First-principles data

## gaseous WOCl4(thf)⁺, doublet, cation of: tetrachlorooxo(tetrahydrofuran)tungsten
ωB97X-D3(BJ) results
shortest centre–ligand W–O bond distance: 1.665 Å
longest W(center)–O(ligand) distance: 2.110 Å
shortest centre–ligand W–Cl bond distance: 2.212 Å
longest W(center)–Cl(ligand) distance: 2.573 Å
smallest ∠(Cl–W–Cl): 62 deg
largest ∠Cl–W–Cl: 152 deg